We ran PBEsol on RuNiGeSi(100) in P21 (9.3 Å film) and found that its work function is 4.4 eV.
When a (100) surface slab of Pt4Ni5 (about 8 Å thick ({110} on the underlying cubic axes)) is calculated with HSEsol (remark: doubtful: the cells may be in different spin or electronic states, so their differences needn't come from the stated change), the work function is 4.5 eV.
We ran LDA on the (11-20) surface of BaMgCu2 in R-3m (9.0 Å film) and found that its work function is 3.1 eV.
When the (100) surface of Rh2Pt in I4/mmm (4.1 Å film) is calculated with r2SCAN+SOC, the work function is 4.7 eV.
We ran PBEsol on Pt3Pd(10-10) in P63/mmc (9.4 Å film) and found that its work function is 5.5 eV.
When CaPtCuGa2(100) in P4/nmm (4.3 Å film) is calculated with r2SCAN+SOC, the work function is 3.2 eV.
We ran LDA on Nb2Ni2GeSi(010) in Pmc21 (14.2 Å film) and found that its work function is 4.4 eV.
We ran r²SCAN on a (110) surface slab of Sc3GaO (about 13 Å thick (on the ordered crystal's own axes), with Y for the outermost Sc) and found that its work function is 2.8 eV.
We ran r²SCAN on the (100) surface of WAl in P4/nmm (13.0 Å film) and found that its work function is 4.2 eV.
When the (001) surface of Pd4Ag in Immm (13.8 Å film) is calculated with r²SCAN, the work function is 5.0 eV.
When a (110) surface slab of indium antimonide (about 8 Å thick, with P for the outermost Sb) is calculated with HISS (remark: doubtful: this k-mesh is coarse for a metal), the work function is 5.1 eV.
When the (11-20) surface of IrCo4Ag3 in P3m1 (6.7 Å film) is calculated with HSE06, the work function is 4.2 eV.